Calculated properties

We ran r2SCAN+rVV10 on triclinic GaFrSeS (space group P1̄) and found that its distance between the nearest gallium and sulfur atoms is 2.29 Å, its distance between the nearest gallium and selenium atoms is 2.41 Å and its distance between the nearest francium and sulfur atoms is 3.66 Å.
When trigonal ZrLaSbO₆ (space group P312) is calculated with r²SCAN, the distance between the nearest antimony and oxygen atoms is 1.99 Å, the distance between the nearest zirconium and oxygen atoms is 2.10 Å and the distance between the nearest lanthanum and oxygen atoms is 2.47 Å.